Simulation summary

rev-vdW-DF2//r2SCAN+rVV10 gives the reaction Al* + 3 F* + 3 Hacac(g) → Al vacancy + Al(acac)3(g) + 3 HF(g) at a top Al atom (originally bonded to 3 O and 3 F) on fluorinated α-Al2O3(0001), with 15.3 F per nm² (1.37 nm² cell) (remark: r2SCAN+rVV10 missed its lab check on which materials etch) an overall reaction energy, normalized per atom removed of 3.11 eV.